r²SCAN+rVV10//rev-vdW-DF2 gives the reaction W((CH3)3CN)(N(CH3)2)2* → W(N(CH3)2)2* + (CH3)3CN* on Si-terminated tetragonal WSi2(112) (remark: the same calculation in rev-vdW-DF2 missed its lab check) a forward barrier Ea,fwd, referenced to the adsorbed reactant of 1.24 eV.